Hf3C2N [I4/mmm] by r2SCAN-L -> energy of formation -1.43 eV per atom
IrRhPt10 [I4/mmm], +1.5% biaxial strain in the (001) plane by DFT-PBEsol -> density of states within about 0.4 eV of the Fermi level 1.476 states/eV per atom, energy relative to the unstrained cell 6.577 meV/atom, mean in-plane stress, positive in tension 4.412 GPa